* GaN, arsenic–boron complex (AsN–BGa), q = +1, point group Cs: DFT-r2SCAN ⟨d(B–N)⟩ over 3 N neighbors of the defect B 1.577 angstrom, total spin magnetic moment 1 Bohr magnetons